Computed values

When Co1 Fe12 Ni3 in Pm-3m, #221 is calculated with DFT-r2SCAN, the bulk modulus K is 193 GPa.

We ran WC on the neutral Ba self-interstitial in As2 Au2 Ba1 Ca1 in P-3m1, #164 (24-atom cell) (remark: doubtful: a label or description may not fit the structure that was computed) and found that its computed ε(lowest unoccupied) − ε(highest occupied) is 0.063 eV.

When the neutral N self-interstitial in Ag1 N1 Ti2 Zr1 in P4/mmm, #123 (30-atom cell, from the pure elements) is calculated with PET-MAD-S 1.6 (machine-learned potential), the defect formation energy is -2.77 eV.

When MgNiPd3Ag4 in Imm2 is calculated with DFT-PBEsol, the heat of formation is -0.11 eV/atom.

When Nb5 Pt1 Ru6(001) surface in Immm, #71 (12.7 Å film) is calculated with DFT-PBEsol, the density of electronic states g(E) within roughly 0.2 eV on either side of the Fermi level is 0.752 states/eV per atom.

We ran DFT-r2SCAN on Ir5 Mo1 V4(101) surface in P4/mmm, #123 (5.4 Å film) and found that its average nearest-neighbor distance ⟨dNN⟩ is 2.468 angstrom, its vertical distance between the film's topmost and bottommost nuclei is 4.814 angstrom and its shortest interatomic contact is 2.326 angstrom.

When a (100) surface slab of La2 Mg1 P2 (about 12 Å thick (on the ordered crystal's own axes)) is calculated with DFT (LDA), the density of electronic states g(E) within roughly 0.2 eV on either side of the Fermi level is 0.450 states/eV per atom.

We ran DFT-r2SCAN on ordered GaP0.25Sb0.75 in P-43m, #215 and found that its V/N is 26.5 Å^3/atom.

We ran SG4 on Ag5 Au1 Zn6(100) surface in C2/m, #12 (13.5 Å film) (remark: doubtful: the k-mesh, or the interpolation on it, may be too coarse) and found that its workfunction is 4.61 eV.

When a (100) film of Pd8Ag (about 8 Å thick ({110} on the underlying cubic axes), with Pt for the outermost Pd) is calculated with DFT-r2SCAN, the density of electronic states g(E) within roughly 0.2 eV on either side of the Fermi level is 1.809 states/eV per atom.

When a substitutional Rh impurity at the Co site in Co1 Hf1 Ru1 Sc1 in F-43m, #216 (1 in 8) is calculated with DFT-r2SCAN (remark: doubtful: the cells may be in different spin or electronic states, so their differences needn't come from the stated change), the unit-cell parameter a is 6.372 angstrom, the avg. dopant–NN distance (8 neighbors) is 2.783 angstrom and the ΔV_atom/V_atom is 1.750 %.

We ran r2SCAN+rVV10 on the (110) surface of Hf2Zn2Ga in Cmmm (8.0 Å film) (remark: doubtful: it includes the strain energy of another functional's geometry) and found that its surface energy per unit area is 2.36 J m-2.

When a neutral Pb antisite on the Se site (site 3 of 3) in Pb5 S1 Se3 Te1 in Cm, #8 (30-atom cell) is calculated with DFT-r2SCAN, the total spin magnetic moment of the cell is 1.994 Bohr magnetons and the maximum site-projected spin moment is 0.364 Bohr magnetons.

When As1 Ba1 Ca1 Cd1 P1(110) surface in Cmc2_1, #36 (12.7 Å film) is calculated with BEEF-vdW, the ionization energy is 3.27 eV.

We ran DFT-HSE06 on In4Al2P3SbAs2 in R3 (remark: doubtful: it includes the strain energy of another functional's geometry) and found that its heat of formation is -0.35 eV/atom.

When a neutral Al-on-In antisite (site 1 of 3) in In3Al5PAs7 in R3m (48-atom cell) is calculated with DFT-HSE06, the computed largest spacing between adjacent energy levels near the Fermi level is 1.554 eV and the computed ε(lowest unoccupied) − ε(highest occupied) is 1.554 eV.

We ran DFT (LDA) on a substitutional W impurity at the Hf site in Co2 Ga1 Hf1 in P6_3/mmc, #194 (12.5% W) and found that its density of electronic states g(E) within roughly 0.4 eV on either side of the Fermi level is 1.089 states/eV per atom.

When a (110) surface slab of Cd1 O1 (about 11 Å thick, with Zn for the outermost Cd) is calculated with HSE03, the computed Eg (direct) is 1.909 eV.

We ran BEEF-vdW on a neutral Ga vacancy (6-fold site) in Y3Cu2Ga9 in C2/m (28-atom cell) and found that its density of electronic states g(E) within roughly 0.4 eV on either side of the Fermi level is 0.362 states/eV per atom.

We ran DFT-PBEsol on a neutral Ge vacancy in Zn2GeO4 in R-3 (42-atom cell) and found that its total spin magnetic moment of the cell is 2 Bohr magnetons and its maximum site-projected spin moment is 0.671 Bohr magnetons.

We ran DFT (LDA) on a substitutional C impurity at the N site (next to 3 In, 1 Sc and 2 Y) in In1 N3 Sc1 Y1 in P2/m, #10 (1 in 12) (remark: doubtful: it includes the strain energy of another functional's geometry) and found that its energy of substitution is 4.19 eV.

We ran PET-OMat-S (machine-learned potential) on the (10-10) surface of Y3NiAl3Ge2 in P-62m (17.9 Å film) and found that its surface energy per unit area is 1.04 J m-2.

When Ag3 Cu2(101) surface in P4/mmm, #123 (11.1 Å film) is calculated with r2SCAN+SOC, the density of electronic states g(E) within roughly 0.2 eV on either side of the Fermi level is 0.282 states/eV per atom.

When Cl substituting for Te (site 5 of 7) in Bi2Sb4S2Te7 in P3m1 (1 in 21) is calculated with HSE06+D3(BJ) (remark: doubtful: it includes the strain energy of another functional's geometry), the energy of substitution is -0.29 eV.

We ran DFT (LDA) on SrCaMo2O8 in I-4 and found that its G_Hill is 37.19 GPa, its VRH Young's modulus is 98.04 GPa, its highest Γ-point phonon frequency of the simulation cell is 895.1 cm-1, its ν (Hill average) is 0.318, its polycrystalline longitudinal sound velocity is 5.419 km/s and its shear sound speed (polycrystalline) is 2.798 km/s.

We ran DFT-HSE06 on a (100) surface slab of Al1 Cu5 Zn2 (about 7 Å thick ({110} on the underlying tetragonal axes), with Ga for the outermost Al) and found that its workfunction is 4.29 eV.

When Cd2Hg4Zn6Te5Se7 in C2 is calculated with DFT-PBEsol, the mixing energy relative to CdHg2Zn3Se6 and CdHg2Zn3Te6 in the Pmm2 structure is 6.152 meV per atom.

We ran DFT-PBEsol on a neutral Ge vacancy (site 2 of 4) in CaGe2 in P-3m1 (36-atom cell) and found that its density of electronic states g(E) within roughly 0.4 eV on either side of the Fermi level is 0.246 states/eV per atom.

We ran r2SCANh on a substitutional P impurity at the O site (site 4 of 4) in Ca1 O6 Sr1 Ti2 in Pmc2_1, #26 (1 in 24) and found that its computed largest spacing between adjacent energy levels near the Fermi level is 1.554 eV, its computed ε(lowest unoccupied) − ε(highest occupied) is 1.554 eV, its total spin magnetic moment of the cell is 1 Bohr magnetons and its maximum site-projected spin moment is 0.457 Bohr magnetons.

We ran r2SCAN+SOC on a neutral Mg antisite on the In site in Cu2 In1 Mg1 in P6_3/mmc, #194 (32-atom cell) and found that its density of electronic states g(E) within roughly 0.4 eV on either side of the Fermi level is 0.296 states/eV per atom.

When a neutral Se vacancy (next to 3 K, 1 Sn and 2 Zr) in K2 Se4 Sn1 Zr1 in P2/m, #10 (32-atom cell) is calculated with DFT-r2SCAN, the mean outward relaxation of the nearest neighbours around the defect is 0.021 angstrom and the largest displacement magnitude among host-lattice atoms is 0.628 angstrom.

When Bi1 O8 Sb1 V2 in I-4, #82 is calculated with DFT-HSE06, the density is 6.289 g cm⁻³, the average nearest-neighbor distance ⟨dNN⟩ is 1.826 angstrom, the unit-cell parameter a is 5.075 angstrom, the lattice parameter c is 11.49 angstrom, the average distance between Bi and its 8 nearest neighbours is 2.443 angstrom and the average distance between Sb and its 8 nearest neighbours is 2.406 angstrom.